Calculated properties

formula; symmetry; system; theory; result
Pt2NiAg intermetallic; P4/mmm; (110) surface plane, 5.8 Å film; DFT-PBEsol; "average nearest-neighbor distance ⟨d_NN⟩ 2.587 angstrom; z_max − z_min of the slab's atomic positions 4.158 angstrom; shortest nearest-neighbor distance 2.500 angstrom"
ordered WS1.5Te0.5; C2/m; two-dimensional structure, 2 layers; r²SCAN+D3(BJ); "average nearest-neighbor distance ⟨d_NN⟩ 2.454 angstrom; vertical distance between the top and bottom atoms 10.01 angstrom; average interlayer distance d 6.270 angstrom"
HfPtSi2 (hafnium platinum silicide); Pmn2_1; (010) surface plane, 17.1 Å film; DFT (r2SCAN); "average nearest-neighbor distance ⟨d_NN⟩ 2.525 angstrom; z_max − z_min of the slab's atomic positions 16.15 angstrom; shortest nearest-neighbor distance 2.350 angstrom"
HfZr2 intermetallic; Cmcm; (001) surface plane, 12.7 Å film; DFT (r2SCAN); "average nearest-neighbor distance ⟨d_NN⟩ 3.060 angstrom; z_max − z_min of the slab's atomic positions 10.07 angstrom; shortest nearest-neighbor distance 3.018 angstrom"
Sr2TaO4; I4/mmm; (100) surface, 8.0 Å film; DFT (r2SCAN); "average nearest-neighbor distance ⟨d_NN⟩ 2.117 angstrom; z_max − z_min of the slab's atomic positions 6.319 angstrom; shortest nearest-neighbor distance 1.929 angstrom"
In3NP2; Cmc21; (110) surface, 3.8 Å film; DFT (r2SCAN); "average nearest-neighbor distance ⟨d_NN⟩ 2.195 angstrom; z_max − z_min of the slab's atomic positions 2.937 angstrom; shortest nearest-neighbor distance 2.049 angstrom"
ZrCuGeAs; P4/nmm; (100) surface plane, 9.2 Å film; DFT (r2SCAN); "average nearest-neighbor distance ⟨d_NN⟩ 2.549 angstrom; z_max − z_min of the slab's atomic positions 7.702 angstrom; shortest nearest-neighbor distance 2.357 angstrom"
HfZr2TiN4 (hafnium zirconium titanium nitride); C2/m; (010) surface plane, 4.7 Å film; DFT (r2SCAN); "average nearest-neighbor distance ⟨d_NN⟩ 2.106 angstrom; z_max − z_min of the slab's atomic positions 3.036 angstrom; shortest nearest-neighbor distance 2.046 angstrom"
Rh2AsSb; P21/c; (001) surface, 8.7 Å film; DFT (r2SCAN); "average nearest-neighbor distance ⟨d_NN⟩ 2.464 angstrom; z_max − z_min of the slab's atomic positions 8.097 angstrom; shortest nearest-neighbor distance 2.324 angstrom"
BaAuSn intermetallic; Imm2; (100) surface plane, 4.9 Å film; DFT (r2SCAN); "average nearest-neighbor distance ⟨d_NN⟩ 2.922 angstrom; z_max − z_min of the slab's atomic positions 3.082 angstrom; shortest nearest-neighbor distance 2.762 angstrom"
Au4InGa2 intermetallic; R-3m; (10-11) surface plane, 3.6 Å film; DFT (r2SCAN); "average nearest-neighbor distance ⟨d_NN⟩ 2.524 angstrom; z_max − z_min of the slab's atomic positions 1.690 angstrom; shortest nearest-neighbor distance 2.485 angstrom"
Sc3Pd2In3 intermetallic; P-62m; (10-10) surface plane, 19.2 Å film; DFT (r2SCAN); "average nearest-neighbor distance ⟨d_NN⟩ 2.802 angstrom; z_max − z_min of the slab's atomic positions 17.81 angstrom; shortest nearest-neighbor distance 2.711 angstrom"